Computed values

formula, system, functional, Pd–N(ligand ring) bond length (mean) [angstrom], ⟨r(Pd–OH2)⟩ [angstrom], number of H-bonds donated by the solute to the outer waters, number of hydrogen bonds accepted from outer-sphere water molecules
aqueous [Pd(C3H4N2)(H2O)3]²⁺, "square planar, singlet, ligand bound by 1 ring N, protonated at ring N; ligand, in any protonation state: pyrazole", B3LYP-D4/C-PCM with 12 explicit outer waters, 1.998, 2.047, 6, 1